Computed values

compound; symmetry; system; method; remark; ΔEf [eV]
ZnPbTi4N2; P-6m2; neutral N vacancy, 32-atom cell, from the pure elements; rVV10; -; 4.26
Ca2Pt4AgGa3; P-4m2; neutral Ga vacancy (8-fold site), 30-atom cell, from the pure elements; BLYP; doubtful: it includes the strain energy of another functional's geometry; 0.61